Computed values

According to PET-OMat-S (machine-learned potential), the (001) surface of CoNiGeSi in P21/m (5.9 Å film) has a surface energy of 1.4 J/m². According to revPBE, a (10-10) slab of GaInAl2O6 in P-3m1, no. 164 (film 8.2 angstroms in thickness) (remark: doubtful: it includes the strain energy of another functional's geometry) has a surface energy of 0.9 J/m². According to DFT (PBEsol), the (10-10) surface of L11 NiCu in R-3m (5.0 Å film) has a surface energy of 2.4 J/m². At the DFT (PBE) level, the (110) surface of B2 RuTi in Pm-3m (10.8 Å film) (remark: doubtful: it includes the strain energy of another functional's geometry) shows a surface energy of 2.6 J/m².